crystal & space group & case & method & remark & result \\
\hline
ordered Ta0.25Nb0.75W & Pmmm, No. 47 & substitutional molybdenum impurity at the tungsten site (MoW) (next to 8 Nb), 6.25% Mo-doped & r2SCAN+SOC & - & electronic density of states near the Fermi level (within about 0.4 eV) 0.735 states/eV per atom \\
Ru4Al3Ge3 & Cmmm & - & GGA-PBEsol & - & electronic density of states near the Fermi level (within about 0.4 eV) 0.548 states/eV per atom; excess enthalpy over a mechanical mixture of I4/mmm Ru2Al3 and I4/mmm Ru2Ge3 -40.64 meV/atom \\
hexagonal pentatitanium trisilicide & - & substitutional lead impurity at the titanium site (PbTi) (8-fold site), 1 out of 30 & optPBE-vdW & - & electronic density of states near the Fermi level (within about 0.4 eV) 0.765 states/eV per atom \\
Nb3Mo3CN5 & P3m1 & neutral N vacancy (site 5 of 5), 48-atom cell & MS-B86bl & - & electronic density of states near the Fermi level (within about 0.4 eV) 0.503 states/eV per atom \\
Y4ScSe7 & Cm, No. 8 & neutral scandium-on-yttrium antisite (ScY) (site 2 of 4), 36-site supercell & HSE & - & electronic density of states near the Fermi level (within about 0.4 eV) 0.146 states/eV per atom \\
IrCoCu2Al6 & P3m1 & neutral Cu-on-Co antisite, 40-atom cell & HSE12 & - & electronic density of states near the Fermi level (within about 0.4 eV) 0.171 states/eV per atom \\
Mg3Au2Zn2 & Cmmm, No. 65 & - & AM05 & doubtful & electronic density of states near the Fermi level (within about 0.4 eV) 0.269 states/eV per atom \\
Sr2Au6Ga3 & R-3c, No. 167 & substitutional aluminum impurity at the gallium site (AlGa), 1 out of 12 & SCAN+rVV10 & - & electronic density of states near the Fermi level (within about 0.4 eV) 0.319 states/eV per atom \\